DFT results

According to RPBE on rescaled rev-vdW-DF2 geometries, outdiffusion of nitrogen at the RuAl(100) surface with Al termination (from the preferred subsurface site in the top 2.15 Å to the preferred adsorption site, at 1.4 N atoms per nm²) (remark: not checked against measurements) has an overall classical barrier height (ZPE excluded) of 0.87 eV.
According to scalar-relativistic PBE0, the isolated neutral Co–Co diatomic system (lowest-energy spin-unrestricted solution found) (remark: unlike r2SCAN's) has a number of excess majority-spin electrons at a distance of 1.4 Å of 2.
According to HSE06 on r2SCAN geometries, an O atom (bonded to 2 Ga and 1 Zn; 3.88 Å from the defect) at interstitial H (charge -1; as a hydroxyl; nearest metals Zn at 2.5 Å, Ga at 2.5 Å, In at 2.7 Å, Ga at 2.8 Å and Ga at 2.8 Å) in amorphous multicomponent oxide with In, Ga and Zn cations in a mole ratio of 2:2:1 (remark: such values missed their lab check; a learned potential made the glass; metals trap two of the electrons, and in HSE06 such forms are almost never as stable as charge +1) has a ¹⁷O quadrupolar coupling constant C_Q of 5.60 MHz.
According to r2SCAN+rVV10, the anatase polymorph of TiO$_2$ with substitution of 2 Ti by Ta and 2 O by N in every 8 formula units (lowest in energy of the arrangements tried, cell shape and volume relaxed, space group P2221) (remark: not checked against measurements) has an effective co-ordination number of tantalum of 5.9, a Δr$_{max}$(Ta) from the ideal site of 0.04 angstrom, a Δr$_{max}$(O) from the ideal site of 0.09 angstrom and a Δr$_{max}$(N) from the ideal site of 0.08 angstrom.
At the PW6B95-D3(BJ)//ωB97X-D3(BJ) level, the reactant complex of the gas-phase oxidative addition Ru(tmm)(CO)2 + NH3 → RuH(NH2)(tmm)(CO)2 (singlet; tmm: trimethylenemethane) (remark: not checked against measurements) shows an enthalpy minus the summed enthalpies of the isolated reactants, all at 298 K of -110.1 kJ mol⁻¹.
At the LAK on r2SCAN geometries level, 1.56 at.% As-substituted Ge (Fd-3m, impurity density 6.8×10²⁰ cm⁻³) (periodic charge-neutral doping, pristine r2SCAN lattice constants, SOC not included, using the L-valley conduction band edge) (remark: the same calculation in HSE06 missed its lab check; the sampled k-points may miss some valleys) shows an E$_F$ relative to the VB edge of 1.064 eV, an upward shift of the absorption onset energy of 0.306 eV, an optical effective mass of electrons m*$_{opt}$ of 0.189 m₀ and an unscreened Drude plasma energy of 2.23 eV.
At the HISS level, an O vacancy in amorphous In-Ga oxide (In:Ga = 1:5) (Fermi level at the conduction band minimum, against ½O2) (remark: a learned potential made the glass; not checked against measurements) shows a sample-to-sample standard deviation of the sum of the lowest formation energy and the long-range migration barrier, charge state +2 of 0.19 eV.
At the r2SCAN+rVV10 level, SiH$_2$I$_2$(ads) on a-Al$_2$O$_3$, OH site density 7.2 /nm² (molecular adsorption, coverage 0.90 nm⁻²) (remark: partly dissociated, with a bond stretched by over 18%; one small patch, and a learned potential made the glass; the surface is metastable, as it has a lower form; a bond of the surface opens) shows a total Bader charge summed over the adsorbate atoms, net of nuclear charge of 0.10 e and an adsorption-induced change in vacuum level, ΔE$_{vac}$ of 0.54 eV.
According to HSE06 on r2SCAN+rVV10 geometries, polar orthorhombic (Pca21) Hf$_{0.5}$Zr$_{0.5}$O$_2$ with Al on 6.25% of the cation sites and compensating vacancies on 1.56% of the O sites (biaxially strained (+1%) (111) film, single Hf$_{15}$Zr$_{15}$Al$_2$O$_{63}$ SQS, coherent polarization reversal through the tetragonal structure) (remark: not checked against measurements; the tetragonal structure is distorted) has an energy barrier for polarization reversal of 43.8 meV per formula unit.
At the ωB97M-V//ωB97X-D3(BJ) level, the gas-phase dissociation Y(iPr-fmd)2⁺ → Y(iPr-fmd)⁺ + iPr-fmd (iPr-fmd: N,N'-diisopropylformamidinato) (remark: not checked against measurements) shows a fragmentation energy at 0 K of 5.70 eV.
At the PBE0-D3(BJ)//ωB97X-D3(BJ) level, the gas-phase dissociative ionization e⁻ + GaMe2(OCH2CF3) → GaMe2 + OCH2CF3⁺ (rearranged) + 2 e⁻ (remark: not checked against measurements) shows a thermochemical threshold E$_{th}$(0 K) of 12.05 eV.
At the LAK on r2SCAN geometries level, an O atom (bonded to 3 In; 2.92 Å from the defect) (the higher in coupling of 2 such) at interstitial H (charge -1; as H on metal; nearest metals In at 1.8 Å, In at 2.6 Å, In at 2.7 Å, In at 3.0 Å and In at 3.1 Å) in non-crystalline In-Zn oxide of metal composition In:Zn = 5:1 (remark: such values missed their lab check; a learned potential made the glass; usually not the lowest form at this charge) shows a ¹⁷O quadrupolar coupling constant C_Q of 4.27 MHz.